(10-11)-oriented Pd2Ni2Zn3 surface (R-3m, rhombohedral), 7.0 Å thin film by TM (remark: doubtful: it includes the strain energy of another functional's geometry) => γ_surf 2.10 J m⁻²
HgS (Pmn21), (100) surface, 9.6 Å film by CHGNet 0.3.0 (machine-learned potential) => γ_surf 0.00 J m⁻²